Calculated properties

* MgCu2-type ZrV₂, scandium substitutional on zirconium (Sc_Zr), 1/8 substitution: DFT (PBE) (remark: doubtful) average DOS within approximately ±0.4 eV of the Fermi level 1.834 states/eV per atom
* Zn₄ZrP₂As₂ (space group #123), germanium substitutional on arsenic (Ge_As) (8-fold site), 25% Ge doping: revPBE average DOS within approximately ±0.4 eV of the Fermi level 0.215 states/eV per atom
* BiVSe₄ (space group #187), tin substitutional on bismuth (Sn_Bi), 1/4 substitution: DFT-LDA average DOS within approximately ±0.4 eV of the Fermi level 0.612 states/eV per atom, degree of spin polarisation around E_F -11.00 %, M_tot per cell 3.577 Bohr magnetons, highest spin moment of any atom 1.166 Bohr magnetons
* BaSrO₂₀ (space group #89): PBE+D3(BJ) average DOS within approximately ±0.4 eV of the Fermi level 0.589 states/eV per atom, ΔH_mix relative to BaO₁₀ (P4/mcc) and SrO₁₀ (P4/mcc) 1.099 meV per atom
* Ti₅NbN₆ (space group #12), neutral niobium-on-titanium antisite (Nb_Ti) (site 1 of 3), 36-atom host supercell: DFT (PBEsol) average DOS within approximately ±0.4 eV of the Fermi level 0.418 states/eV per atom
* LaMg₄Si₃ (space group #123), neutral silicon vacancy (V_Si) (8-fold site), 32-atom host supercell: DFT (PBEsol) average DOS within approximately ±0.4 eV of the Fermi level 0.333 states/eV per atom
* cubic double perovskite Ba₂CaOsO₆, cesium substitutional on barium (Cs_Ba), 1/8 substitution: DFT (PBE) (remark: not the ground state; doubtful) average DOS within approximately ±0.4 eV of the Fermi level 0.430 states/eV per atom, degree of spin polarisation around E_F 49.31 %
* TiSSe, nanosheet: DFT (PBE) average DOS within approximately ±0.4 eV of the Fermi level 0.240 states/eV per atom
* GeSn₇ (space group #215): RPBE average DOS within approximately ±0.4 eV of the Fermi level 0.104 states/eV per atom
* TaWTe₄ (space group #187): optB88-vdW (remark: doubtful: the average over energy may be far from the value at the Fermi level itself, and can even change the other way) average DOS within approximately ±0.4 eV of the Fermi level 0.435 states/eV per atom
* TaNbS₃Se (space group #156): DFT-LDA (remark: doubtful) average DOS within approximately ±0.4 eV of the Fermi level 0.663 states/eV per atom
* TaNb3N4 (space group Cm), neutral N vacancy (next to 4 Nb and 2 Ta), 24-atom cell: DFT-LDA average DOS within approximately ±0.4 eV of the Fermi level 0.280 states/eV per atom
* Ag (space group #225), neutral oxygen at an interstitial site (Oᵢ), 27-atom host supercell: r2SCAN meta-GGA (remark: doubtful) average DOS within approximately ±0.4 eV of the Fermi level 0.290 states/eV per atom
* ThAl3 (space group P63/mmc): r2SCAN+SOC average DOS within approximately ±0.4 eV of the Fermi level 0.448 states/eV per atom
* HfNbCN (space group #123), neutral niobium-on-hafnium antisite (Nb_Hf), 32-atom host supercell: DFT (PBE) average DOS within approximately ±0.4 eV of the Fermi level 0.362 states/eV per atom
* BaSrRu2O6 (space group Imm2), neutral Ru vacancy, 30-atom cell: r2SCAN meta-GGA average DOS within approximately ±0.4 eV of the Fermi level 0.217 states/eV per atom, degree of spin polarisation around E_F -19.86 %, M_tot per cell 11.97 Bohr magnetons, highest spin moment of any atom 1.340 Bohr magnetons
* WSiC2 (space group P3m1), In substituting for W (site 2 of 2), 25% In: WC average DOS within approximately ±0.4 eV of the Fermi level 0.288 states/eV per atom
* Zr₂CN (space group #6), chlorine substitutional on carbon (Cl_C) (site 2 of 4), 25% Cl doping: LAK average DOS within approximately ±0.4 eV of the Fermi level 0.304 states/eV per atom
* Ti₂SiGe (space group #6), neutral titanium vacancy (V_Ti) (site 6 of 8), 32-atom host supercell: DFT (PBEsol) average DOS within approximately ±0.4 eV of the Fermi level 0.616 states/eV per atom
* NbWS₂Se₂ (space group #187): GFN1-xTB (tight binding) (remark: doubtful: it relaxed to a cell whose proportions differ from the given one's by over 8%) average DOS within approximately ±0.4 eV of the Fermi level 0.566 states/eV per atom
* PtSeTe, neutral tellurium vacancy (V_Te) (site 1 of 3) in a sheet, 36-atom host supercell: DFT (PBE) average DOS within approximately ±0.4 eV of the Fermi level 0.295 states/eV per atom
* TaWMo₂ (space group #10), titanium substitutional on tungsten (Ti_W), 12.5% Ti doping: DFT (PBE) average DOS within approximately ±0.4 eV of the Fermi level 0.510 states/eV per atom
* NbTaV2O8 (space group Pm): r2SCAN meta-GGA average DOS within approximately ±0.4 eV of the Fermi level 0.308 states/eV per atom, degree of spin polarisation around E_F 85.63 %, highest spin moment of any atom 1.847 Bohr magnetons
* TiNb3C2N2 (space group P3m1), Hf substituting for Nb (site 5 of 6), 16.7% Hf: MS2 average DOS within approximately ±0.4 eV of the Fermi level 0.533 states/eV per atom